Simulation summary

α-Al2O3, Li-on-Al substitution, charge -2, atom: Al with 6 O at 1.88 to 1.94 Å, 2.7 Å from the defect; r²SCAN; Bader charge of Al (ground state): 2.51 e; change in the Bader charge of Al (from the perfect crystal): 0.00 e